First-principles data

Formula; Symmetry; Method; Remark; E_f [eV per atom]
monoclinic In₂SnSe₄; C2/m; PBEsol; -; -0.5
rhombohedral Ag₂PtF₆; R3̄; SG4; doubtful: it includes the strain energy of another functional's geometry; -1.1
Ca2CuZn6; P-3m1; SOGGA; -; -0.2
HfTiLi; P4/nmm; PET-OMAD-S (machine-learned potential); -; 0.2
rhombohedral Ga₇N₂P₄As; R3m; PBEsol; -; -0.2
CsBa2F5; I4/mmm; PBEsol; -; -3.4
tetragonal cesium strontium chloride; P4/mbm; r²SCAN; -; -2.6
SnGeBi2Se5; R3m; SCAN+rVV10; -; -0.3
rhombohedral MoAu₃; R3̄m; RPA@r²SCAN; -; 0.2
MgHg3Te4; P-43m; PET-MAD-S 1.6+D3(BJ) (machine-learned potential); -; -0.4
hexagonal Ta₂Ga; P6₃/mmc; LDA; -; -0.1
monoclinic SrCa₅S₂Se₄; C2/m; revTPSS; doubtful: it includes the strain energy of another functional's geometry; -2.2
hexagonal Y₂NS; P6₃/mmc; LDA; -; -2.2
Au2CS3; P21/m; optB88-vdW; -; 0.1
Pb2Zn2S3Te; R3m; LDA; -; -0.5
trigonal Ir₂NiSi₆; P3̄m1; rSCAN; -; -0.5
tetragonal KRbNa₂S₂; P4mm; r²SCAN; -; -1.3
Sr2CdSb2; Cmc21; SCAN; doubtful: it includes the strain energy of another functional's geometry; -1.0
monoclinic CdSn₂Br₆; C2/m; HSE06; doubtful: it includes the strain energy of another functional's geometry; -0.9
hexagonal Sr₂PtCuAs₂; P6̄m2; SCAN; -; -1.1
tetragonal Y₃AuCu₂; P4/mmm; optB88-vdW; -; -0.5
orthorhombic LuInOS; Cmme; HSE06; -; -1.9
orthorhombic Zr₂AgZn; Pmm2; LDA; -; -0.2
tetragonal Na₂Fe₂OSe₂; I4/mmm; r²SCAN; -; -1.0